Calculated properties

r²SCAN gives rhombohedral Au1 Na3 Te2 in R-3c, #167 an average volume per atom of 31.2 Å3/atom.
HSE gives monoclinic Cs1 F1 O3 S1 in Cc, #9 a computed direct gap Eg^dir of 7.16 eV, a ρ_calc of 3.25 g/cm³ and an energy relative to the most stable decomposition products of -113 meV per atom.